formula & space group & case & functional & remark & ionization potential [eV] \\
\hline
tetragonal SrBa$_{4}$F$_{10}$ & I4/m & (312) surface plane, outermost layer SrBa4F10, subsurface SrBa4F10, from the bulk band edges & HSE & - & 8.2 \\
triclinic zinc orthoborate & P-1 & (001) surface plane, outermost layer O, subsurface ZnB, from the bulk band edges & r²SCAN & - & 7.3 \\
hexagonal boron nitride & P6$_{3}$/mmc & (0001) surface plane, outermost layer BN, subsurface BN, from the bulk band edges & r²SCAN+rVV10 & - & 5.7 \\
(01$\bar{1}$2) B$_{2}$HfO$_{6}$Sr surface & R$\bar{3}$ & terminated by O over B, O, O and SrHf, from the bulk band edges & HSE & - & 8.5 \\
InVF4 & C2/c & (100) surface, ending in half a plane of In over F, from the bulk band edges & HSE & - & 5.1 \\
double perovskite CaSr$_{2}$TeO$_{6}$ & - & (010) surface plane, outermost layer O, subsurface O and SrO, from the bulk band edges & r²SCAN & - & 6.5 \\
tetragonal ZnBa$_{2}$Ge$_{2}$OS$_{6}$ & P-42$_{1}$m & (100) surface plane, outermost layer S, subsurface Ba, from the bulk band edges & r²SCAN & - & 6.3 \\
perovskite SrTaO2N & I4/mcm & (110) surface, ending in Sr2O2 over O, from the bulk band edges & HSE & - & 2.7 \\
tetragonal ZnCdGe$_{2}$As$_{4}$ & I-4 & (110) surface plane, outermost layer As, subsurface ZnGe, from the bulk band edges & HSE & - & 5.3 \\
trigonal AlGaCu$_{2}$O$_{4}$ & P-3m1 & (10-10) surface plane, outermost layer CuO$_{2}$, subsurface GaAl, from the bulk band edges & r²SCAN & - & 5.3 \\
tetragonal BiTl$_{3}$Cl$_{6}$ & P4$_{2}$/m & (101) surface plane, outermost layer a half layer of Tl, subsurface Cl and Tl, from the bulk band edges & r²SCAN+rVV10 & - & 6.5 \\
tetragonal potassium hexabromostannate & P4/mnc & (100) surface plane, outermost layer a half layer of Br, subsurface a half layer of Br and K$_{2}$SnBr$_{2}$, from the bulk band edges & HSE & - & 7.6 \\
cubic OsSmBa$_{2}$O$_{6}$ & Fm-3m & (100) surface plane, outermost layer SmOsO$_{4}$, subsurface O, from the bulk band edges & r²SCAN & 4f levels left out & 3.6 \\
CdGaPS & R3m & (11-20) surface, ending in CdGaPS over CdGaPS, from the bulk band edges & HSE & - & 6.0 \\
orthorhombic boron thiophosphate & I222 & (001) surface plane, outermost layer 2 S, subsurface BP, from the bulk band edges & r²SCAN+rVV10 & - & 6.1 \\
monoclinic Sr$_{4}$Te$_{3}$Se & P2/c & (010) surface plane, outermost layer Sr$_{2}$Te$_{2}$, subsurface Sr$_{2}$TeSe, from the bulk band edges & r²SCAN+rVV10 & - & 4.9 \\
trigonal Zn$_{4}$CdS$_{5}$ & P3m1 & (10-10) surface plane, outermost layer Zn$_{5}$S$_{5}$, subsurface Cd$_{2}$Zn$_{3}$S$_{5}$, from the bulk band edges & r²SCAN & - & 6.1 \\
orthorhombic Mg$_{2}$SrO$_{3}$ & Immm & (001) surface plane, outermost layer Mg, subsurface O, from the bulk band edges & HSE & - & 5.3 \\
tetragonal Bi$_{2}$Ni$_{2}$ZrMg & I-42d & (101) surface plane, outermost layer MgBi, subsurface Ni, from the bulk band edges & HSE & - & 3.9 \\
orthorhombic HgCu$_{2}$SiSe$_{4}$ & Pmn2$_{1}$ & (010) surface plane, outermost layer 2 Se, subsurface 2 Cu, from the bulk band edges & r²SCAN & - & 5.0 \\
spinel MgY$_{2}$Se$_{4}$ & - & (111) surface plane, outermost layer a half layer of Y, subsurface Mg, from the bulk band edges & HSE & - & 5.5 \\
hexagonal PbRbIO$_{6}$ & P6$_{3}$22 & (10-12) surface plane, outermost layer O, subsurface O and 2 O, from the bulk band edges & HSE & - & 8.4 \\
Ba2NCl & R-3m & (10-14) surface, ending in Ba over NCl, from the bulk band edges & HSE & - & 2.8 \\
orthorhombic GaYCa$_{2}$Te$_{5}$ & Cmc2$_{1}$ & (100) surface plane, outermost layer GaYCa2Te5, subsurface GaYCa2Te5, from the bulk band edges & r²SCAN+rVV10 & - & 5.2 \\
distorted inverse spinel lithium copper vanadate & - & (001) surface plane, outermost layer a half layer of Li, subsurface 2 O, from the bulk band edges & HSE & - & 7.8 \\
cubic AlIn$_{3}$As$_{4}$ & P-43m & (110) surface plane, outermost layer InAlAs$_{2}$, subsurface As, from the bulk band edges & r²SCAN+rVV10 & - & 5.3 \\
sulfoapatite Ba$_{10}$P$_{6}$O$_{24}$S & - & (01-12) surface plane, outermost layer BaO (out of Ba$_{3}$O), subsurface O, O (out of PO$_{3}$), a half layer of Ba, PO$_{2}$ (out of PO$_{3}$), 2 Ba (out of Ba$_{3}$O) and Ba, from the bulk band edges & r²SCAN & - & 4.1 \\
cubic Ag$_{4}$SO$_{4}$Te & P2$_{1}$3 & (100) surface plane, outermost layer 2 O, subsurface Ag, from the bulk band edges & r²SCAN & - & 6.4 \\
monoclinic Ga$_{2}$Cu$_{2}$TeS$_{3}$ & C2 & (11-1) surface plane, outermost layer CuGaTeS, subsurface Ga, from the bulk band edges & HSE & - & 5.9 \\
triclinic BiY$_{3}$O$_{7}$ & P-1 & (010) surface plane, outermost layer 3 O, subsurface Y, from the bulk band edges & r²SCAN & - & 6.3 \\
delafossite CuTaN2 & R-3m & (01-18) surface, ending in N over CuTa, from the bulk band edges & r²SCAN & - & 5.1 \\
orthorhombic HfCuTlS$_{3}$ & Cmcm & (010) surface plane, outermost layer Tl, subsurface 2 S, from the bulk band edges & r²SCAN & - & 4.2 \\